Formula, Space group, System, Functional, Result
CdGa4As4S, "R3m, #160", "antisite As on the S sublattice, under the most favorable growth conditions for the defect", r²SCAN with HSE06 band edges, energy of defect formation with the Fermi level at the gap centre 0.37 eV
Ba7Ca2Mn3Cr2O20, C2/m, "(001) surface, ending in O over half a plane of Ba and Cr", r²SCAN+U, on-site magnetic moment μ of the outermost Cr atoms 0.75 μB; on-site magnetic moment μ of the outermost Mn atoms 2.51 μB